| Compound | Space group | Method | Magnitude of the Pu spin magnetic moment with spin-orbit coupling [Bohr magnetons] |
|---|---|---|---|
| BaBiPuO₆ | P-31c, no. 163 | r2SCAN+U | 1.17 |